According to PBE+D3, ordered In₀.₅Ga₀.₅P (space group Cm, monoclinic) (pressure: 2 GPa) has a volume per atom of 23 Å^3/atom. According to rVV10, Ge₂VPS₅ (space group P3m1, trigonal) has a DOS(EF) of 0.578 states/eV per atom, a spin polarisation in the vicinity of the Fermi level of 76.54 % and a largest atomic spin magnetic moment of 1.628 μB. According to GGA-PBE, Ni₂Zr₃CoSi₃ (space group P3m1, trigonal) ((0001)-plane biaxial strain: -3%) (remark: doubtful) has a longest Si–neighbour distance in the first coordination sphere of 2.905 Å. According to r²SCAN, WTiO₅ (space group Pm, monoclinic) (pressure: 5 GPa) has a longest Ti–neighbour distance in the first coordination sphere of 2.088 Å and a ΔV/V0 of -3.092 %. At the rev-vdW-DF2 level, Sn₄Si₄C₅Ge₃ (space group P3m1, trigonal) (pressure: 3 GPa) shows a ΔV/V0 of -3.420 %. According to PET-MAD-S 1.6 (machine-learned potential), Ga₂Mo (space group P6₃/mmc, hexagonal) has a formation energy from the elements of 0.3 eV/atom. At the DFT-LDA level, ordered GaP₀.₅As₀.₅ (space group F4̄3m, cubic) (remark: doubtful: it includes the strain energy of another functional's geometry) shows a formation energy from the elements of -0.3 eV/atom. At the MACE-MPA-0 (machine-learned potential) level, AgLiSe (space group P4/nmm, tetragonal) ((001)-plane biaxial strain: +2%) shows a strain energy of 3.249 meV/atom and an avg. in-plane stress (+ = tension) of 1.336 GPa. According to PET-OMat-S+D3(BJ) (machine-learned potential), ordered Ga₀.₅Al₀.₅Sb (space group Cm, monoclinic) (+3% uniaxial strain parallel to [010]) has a strain energy of 5.769 meV/atom and a uniaxial stress (tension positive) of 2.155 GPa. According to MACE-MPA-0 (machine-learned potential), ScAu2 (space group I4/mmm) has a volume per atom of 19 Å^3/atom. According to DFT-LDA, Ga₃Al₄As₇ (space group R3m, rhombohedral) has an average electron effective mass of 0.05 m0. According to GGA-PBEsol, ordered TlCl₀.₅Br₀.₅ (space group R3̄m, rhombohedral) has a unit cell dimension a of 4.550 Å, a cell length c of 22.24 Å, a calculated density of 6.550 g/cm^3 and an avg. NN distance rNN of 3.190 Å.